DFT results

9R-BaGeO<sub>3</sub>; DSH; calculated band-gap energy 5.26 eV
CdSnSi<sub>2</sub>O<sub>7</sub> (C2); GW (G0W0@HSE06); calculated band-gap energy 5.79 eV